Calculated properties

| compound | case | method | remark | Arrhenius activation energy in the forward direction at 250 °C [eV] | forward Arrhenius parameter lg(A/s⁻¹) at 250 °C | log10[k₊ (s⁻¹)] for the forward reaction at 250 °C | log10(k_rev/s⁻¹) at 250 °C | −kB d ln k_des/d(1/T) of the gaseous product at 250 °C [eV] | lg(A/s⁻¹), desorption of the gaseous product, T = 250 °C |
|---|---|---|---|---|---|---|---|---|---|
| OH-terminated amorphous Al2O3 (7.2 OH nm⁻²) | reaction C3H9OSi* + H* → C3H10OSi at a full inhibitor layer of chlorotrimethylsilane (bound by SiMe3Cl + H* → SiC3H9* + HCl; 2.7 per nm²), lateral cell area: 1.11 nm² | transition-state theory on r2SCAN+rVV10 | this method missed its lab check on layers' densities and losses; one patch of a glass that a learned potential made; the slab has a lower form | 0.37 | 12.8 | 9.3 | 12.2 | 0.94 | 18.6 |